Calculated properties

Calculations on a Sc atom (bonded to 15 C) of gaseous tris(methylcyclopentadienyl)scandium (Sc(MeCp)3) (free molecule) with r²SCAN ΔSCF on r²SCAN+rVV10 geometries (remark: its lab check passed, but lacked some of these elements; its calibration, in a metal, may not carry over; less sure for a transition metal in a compound) yield a core-level Sc 2p3/2 binding energy (from the vacuum level, calibrated to one measured line) of 405.38 eV. With HSE06 ΔSCF on r²SCAN+rVV10 geometries, we obtain for a Sc atom (bonded to 11 C, and to O of the surface) of intact adsorbed ScCp3 on α-cristobalite SiO₂ (101) with silanol number αOH = 4.9 nm⁻² (single silanols) (θ = 0.61 nm⁻²) (remark: its lab check passed, but had no case like this; partly dissociated, with a bond stretched by over 18%; its calibration, in a metal, may not carry over; less sure for a transition metal in a compound) a core-level Sc 2p3/2 binding energy (from the vacuum level of the adsorbate-free surface, calibrated to one measured line) of 405.09 eV.